Within r²SCAN+rVV10, 14.9 H/nm² adsorbed on the initially bare 4H-SiC (11-20) surface (1.07 nm² cell) (remark: from a provisional projection) is found to have a mean ICOHP of the intact back bonds to Si before the modification (surface C bonded to 1 H of the added atoms) of -8.61 eV and a mean ICOHP of the intact back bonds to Si after the modification (surface C bonded to 1 H of the added atoms) of -7.24 eV.
Within r²SCAN+rVV10, a rearranged bare (0001)-oriented beta-Si₃N₄ surface that has adsorbed 9.3 × 10¹⁴ HF molecules/cm² (1.50 nm² cell) (remark: a rebuilt layer, which a real surface needn't reach; from a provisional projection) is found to have a mean ICOHP of the intact back bonds to Si before the modification (surface N bonded to 1 H of the added atoms) of -8.32 eV and a mean ICOHP of the intact back bonds to Si after the modification (surface N bonded to 1 H of the added atoms) of -8.68 eV.
rearranged bare C54-TiSi₂(001) carrying 11.5 adsorbed Br per nm² (1.57 nm² cell) was studied in r²SCAN+rVV10 (remark: a rebuilt layer, which a real surface needn't reach; from a provisional projection), where its mean ICOHP of the intact back bonds to Si before the modification (lifted surface Ti bonded to 5 Br of the added atoms) equals -2.27 eV and its mean ICOHP of the intact back bonds to Si after the modification (lifted surface Ti bonded to 5 Br of the added atoms) equals -2.58 eV.
initially clean Si(100)-p(2×2) with buckled dimers after adsorption of 1.7 S atoms per nm² (1.18 nm² cell) was studied in r²SCAN+rVV10 (remark: from a provisional projection), where its mean ICOHP of the intact back bonds to Si before the modification (surface Si bonded to 1 S of the added atoms) equals -5.59 eV and its mean ICOHP of the intact back bonds to Si after the modification (surface Si bonded to 1 S of the added atoms) equals -5.19 eV.